crystal  symmetry  functional  remark  result
tetragonal KSc2OTe2  P4/mmm  GGA-PBEsol  -  heat of formation -1.8 eV/atom
tetragonal MgCr4Pd5Pt2  P4/mmm  r²SCAN  -  atomic volume 15 A^3/atom
trigonal In2WO6  P321  HSE06  -  calculated VBM–CBM gap 4.2 eV
B2 PdIn(2 2 1) slab  -  r²SCAN  -  WF 4.4 eV
tetragonal NiPt3Zn4(1 0 1) slab  I4/mmm  RPBE  on the NiPtZn2 side of (101), next to Ni and Pt  DFT-RPBE energy of side-by-side H2 dissociation products -0.62 eV
trigonal Co3Ir2Zn2Ga4  P-3m1  GGA-PBEsol  -  bulk modulus B_0 181 GPa
face-centered cubic elemental thallium  -  r²SCAN  -  heat of formation 0.0 eV/atom
RhTi3V4S14  P1  HSE06  -  calculated VBM–CBM gap 0.8 eV